Computed values

| Crystal | Symmetry | System | Theory | Result |
|---|---|---|---|---|
| ordered W₀.₅Mo₀.₅S₂ | P3̄m1 | at a temperature of 300 K | r2SCAN+rVV10 | median speed of heat-carrying phonons along the lowest-κ direction 1.5 km/s; κ-weighted median phonon lifetime for transport along the least conductive direction 140 ps |
| CsYSe₄ | P4/nbm | at a temperature of 300 K | r2SCAN+rVV10 | median speed of heat-carrying phonons along the lowest-κ direction 1.5 km/s; κ-weighted median phonon lifetime for transport along the least conductive direction 18 ps |
| Ca2HfO4 | Pbam | at 300 K | DFT-r2SCAN | median speed of heat-carrying phonons along the lowest-κ direction 2.3 km/s; κ-weighted median phonon lifetime for transport along the least conductive direction 14 ps |
| ilmenite-type NaBiO₃ | - | at a temperature of 600 K | DFT-r2SCAN | median speed of heat-carrying phonons along the lowest-κ direction 1.5 km/s; κ-weighted median phonon lifetime for transport along the least conductive direction 8.8 ps |
| Ba₃CoScO₆ | R3̄c | at a temperature of 300 K | r2SCAN+U | median speed of the phonons responsible for heat conduction along the easiest heat-flow direction 2.8 km/s; median lifetime of the phonons responsible for heat conduction along the easiest heat-flow direction 2.8 ps |
| CsTlY₂S₄ | P6̄m2 | at a temperature of 300 K | r2SCAN+rVV10 | median speed of heat-carrying phonons along the lowest-κ direction 2.2 km/s; κ-weighted median phonon lifetime for transport along the least conductive direction 34 ps |
| CaFeGaO₄ | Cmcm | at a temperature of 600 K | r2SCAN+U | median speed of the phonons responsible for heat conduction along the easiest heat-flow direction 3.3 km/s; median lifetime of the phonons responsible for heat conduction along the easiest heat-flow direction 3.7 ps |
| beta-HfNBr | R-3m | at 300 K | r2SCAN+rVV10 | median speed of the phonons responsible for heat conduction along the easiest heat-flow direction 2.1 km/s; median lifetime of the phonons responsible for heat conduction along the easiest heat-flow direction 15 ps |
| Mn₂GeO₄ | Pnma | at a temperature of 300 K | r2SCAN+U | median speed of the phonons responsible for heat conduction along the easiest heat-flow direction 2.5 km/s; median lifetime of the phonons responsible for heat conduction along the easiest heat-flow direction 9.2 ps |
| SmSI-type HfNCl | - | at a temperature of 600 K | r2SCAN+rVV10 | median speed of the phonons responsible for heat conduction along the easiest heat-flow direction 2.3 km/s; median lifetime of the phonons responsible for heat conduction along the easiest heat-flow direction 5.4 ps |
| 2H-WTe₂ | - | at a temperature of 300 K | r2SCAN+rVV10 | median speed of heat-carrying phonons along the lowest-κ direction 0.88 km/s; κ-weighted median phonon lifetime for transport along the least conductive direction 130 ps |
| MgMn3O7 | R-3 | at 300 K | r2SCAN+U | median speed of heat-carrying phonons along the lowest-κ direction 3.7 km/s; κ-weighted median phonon lifetime for transport along the least conductive direction 62 ps |